First-principles data

formula & space group & case & functional & remark & result \\
\hline
monoclinic SnZnS2 & Cm & free-standing 2D crystal, 3-layer-thick film & rVV10 & doubtful & ionization potential (IP) 6.00 eV \\
monoclinic Ti2NbGe & P21/m & - & BEEF-vdW & doubtful: it includes the strain energy of another functional's geometry & heat of formation -0.34 eV atom⁻¹ \\
tetragonal Na3WO4Cl & P4/nmm & P substitutional on O, 1 of 16 replaced & MS0 & - & net spin magnetic moment per cell 1 μ_B; largest local magnetic moment (spin contribution) 0.340 μ_B \\
tetragonal Cs2CuBrCl6 & I4/mmm & - & PET-OMAD-S (machine-learned potential) & - & GH 6.55 GPa; VRH Young's modulus 17.11 GPa; second-order elastic constant C11 27.56 GPa; second-order elastic constant C12 21.26 GPa; second-order elastic constant C13 1.06 GPa; second-order elastic constant C33 32.67 GPa \\
rhombohedral CaIn2PbBr6 & R3 & neutral Br-on-In antisite defect (site 2 of 2), 30-atom supercell, referenced to the pure elements & LDA & doubtful: it includes the strain energy of another functional's geometry & formation enthalpy 1.35 eV \\
hexagonal BaZnSn & P63/mmc & Al substitutional on Zn, 1 of 8 replaced & r2SCAN+SOC & - & density of states N(E) averaged over approximately EF ± 0.4 eV 0.353 states/eV per atom \\
monoclinic ordered Hf0.2Zr0.8C & C2/m & neutral C vacancy (site 1 of 3), 30-atom supercell, referenced to the pure elements & r²SCAN & - & formation enthalpy 1.10 eV \\
rhombohedral ordered Cd0.5Hg0.5S & R3m & - & LDA & - & cell volume per atom 24.5 Å³/atom \\